Computed values

HfNbWC3 in P3m1, Ti substituting for Hf, 1 in 4 / HSE (remark: doubtful: it includes the strain energy of another functional's geometry) / energy of substitution: -0.3 eV
Hf-Mn-Ir compound Hf3Mn2Ir in P4/mmm, Cr_Mn, site fraction 1/8 / PET-OMat-S (machine-learned potential) / energy of substitution: 0.7 eV